Calculated properties

Within r2SCAN + T-matrix and Boltzmann transport, Sn incorporated on the Ga sublattice in ZnInGaO4 (R3m) (ordered model, charge +1, no free-carrier scattering, averaged over directions) (remark: this method missed its lab check on dopants that give free carriers; the defect's scattering is probably a little low; the real, disordered material conducts heat much less well) is found to have a critical defect concentration for a 10% drop in κ_L at room temperature of 1.7e+20 cm^-3.

the reaction Mo(acac)* + H* → Mo* + Hacac* on Mo(321) (Hacac: acetylacetone (enol), acac: acetylacetonate) was studied in rev-vdW-DF2 (remark: this method puts whole depositions too far uphill), where its reaction energy relative to isolated adsorbed species, without coadsorbate interactions equals 1.24 eV.

Within r2SCAN, an O self-interstitial in HfO2 (Pca2_1) (in its lowest form at each charge) (remark: not checked against measurements) is found to have a minimum principal component of the elastic dipole tensor for q = 0 (positive = expansive) of 1.2 eV, an intermediate eigenvalue of the elastic dipole tensor in charge state 0 (positive for lattice expansion) of 10.0 eV and an elastic dipole tensor, max. principal value (q = 0, > 0 for expansion) of 16.4 eV.

A Hf atom (in C7H11HfO2; bonded to 2 O and 5 C, and to O of the surface) of the adsorbed product of the step O-Hf(MeCp)2(OMe)* + H2O → O-Hf(MeCp)(OH)(OMe)* + MeCpH (earlier: Hf(MeCp)2Me(OMe) binds at O-H and loses Me as CH4) on (101) surface of α-cristobalite SiO2 with a single-silanol density of 4.9 nm⁻² (coverage 0.61 per nm²) was studied in r2SCAN+rVV10 (remark: the product may have lower forms), where its distance from Hf to its nearest bonded O neighbour equals 1.94 angstrom, its largest bonded Hf–O distance equals 1.95 angstrom, its distance from Hf to its nearest bonded C neighbour equals 2.48 angstrom, its largest bonded Hf–C distance equals 2.54 angstrom, its Hf(adsorbate)-O(surface) bond distance equals 1.94 angstrom and its height relative to the topmost heavy atom of the surface before adsorption equals 1.7 angstrom.

Within r2SCAN+rVV10, the ligand transfer F* + SiCl4 → Cl* + SiFCl3, which hands Cl to the added Al atom (originally bonded to 5 F; already with 2 Cl in place of as many F) on alpha-AlF3 (01-12) slab with one surplus AlF3 formula unit on the surface (1.92 nm² cell) (remark: not checked against measurements; a state may be metastable) is found to have a net reaction energy including product desorption, relative to the separated reactants, for the lowest-energy surface form found of -0.10 eV.

Within ωB97X-D3(BJ), an intermediate in the homogeneous gas-phase conversion of RhCl(CO)2 and N2H4 into Rh(NH2NH)(CO)2 and HCl via protolysis (singlet, whose only reacting bonds are the old H-N and the new Rh-N) is found to have a r_H–Cl (bond formed during the reaction) of 2.00 angstrom and a Mayer bond order of the new H–Cl bond made by the reaction of 0.26.

Within rev-vdW-DF2, CH3CHCH* on Ru(10-15) (remark: this method missed its lab check) is found to have a formation energy ΔE_f with respect to gaseous CH4 and H2 of 1.65 eV.

Within HSE06+rVV10 on r2SCAN+rVV10 geometries, one gallium atom on free-standing monolayer 1H-WS2 with a vacancy of one tungsten and all its six sulfur neighbours (remark: the same calculation in r2SCAN+rVV10 missed its lab check; the empty opening is metastable) is found to have a binding strength at the deepest site, measured from the isolated atom (positive if bound) of 6.66 eV and a ΔE at the most stable site, relative to an adatom on the defect-free sheet of -5.66 eV.

The reaction BCl3(g) + H* → BCl2* + HCl(g) (exchange with a surface group; the two bonds swap partners) at a surface Ge atom on Ge(001) surface with a 2×1 surface unit cell and H termination (2.56 nm² cell) was studied in r2SCAN+rVV10, where its d(B-Ge) of the new bond, product equals 2.04 angstrom.

Within DD-PBE0 on HSE06 geometries, a pair made of a Pt substitutional and interstitial C in diamond cubic Si (Fd-3m) (charge -1, spin 1/2, about Cs symmetry, nucleus: Si with 4 Si at 2.34 to 2.36 Å, 5.27 Å from the atom with the most spin, mean of 2 alike) (remark: the isotropic part lacks core polarization) is found to have an isotropic HFCC of ²⁹Si of -14.4 MHz and a silicon-29 dipolar hyperfine coupling constant (A∥ − A_iso)/2 of -1.46 MHz.

HF/monolayer WSe2, freestanding (coverage 0.66 per nm², intact) was studied in ωB97M-V//r2SCAN+rVV10 (remark: not checked against measurements), where its adsorbate binding energy E_b (more negative = stronger binding) equals -0.13 eV.

Within r2SCAN, a pair made of Y incorporated on the Hf sublattice and interstitial H in HfZrO4 (Pc) (polar orthorhombic phase, Hf and Zr in alternate (001) planes, charge 0, C1 symmetry, local vibrational mode: the highest of 2, mainly a stretch of O-H) is found to have a ν_harm of 3587 1/cm, a harmonic vibrational frequency of the deuterated defect (H → D) of 2608 1/cm and a ¹⁸O-labelled mode wavenumber in the harmonic approximation (label replacing one ¹⁶O at 0.97 Å from the H of the defect) of 3576 1/cm.

CH2CCC adsorbed on Sc/Si-terminated ScSi(010) (axes c < a < b) was studied in rev-vdW-DF2 (remark: this method missed its lab check), where its formation energy ΔE_f with respect to gaseous CH4 and H2 equals 5.47 eV.

Interstitial F in baddeleyite (ZrO2) (net spin 1 μB at charge 0 and 0 μB at charge -1, in a metastable form at charge -1) was studied in HSE06 (remark: such values missed their lab check), where its 0 K emission peak width (FWHM) for capture of a CBM electron by the 0 charge state equals 0.66 eV.

Within optB88-vdW//rev-vdW-DF2, AlHI(a) → AlH(a) + I(a) on the Cu(111) facet (remark: the same calculation in rev-vdW-DF2 missed its lab check; an adsorbate has partly split) is found to have a reaction barrier measured from the adsorbed reactant of 0.03 eV.

Randomly placed interstitial H atoms in TiSi2 (Fddd) (6.2 per 100 lattice sites) was studied in PBEsol, where its Fermi-level DOS per atom equals 0.28 states/(eV atom).